crystal  theory  remark  energy relative to the bulk α (corundum, R-3c) phase [meV per cation]
bulk θ (C2/m) Al2O3  r2SCAN on r2SCAN+rVV10 geometries  not checked against measurements  54.6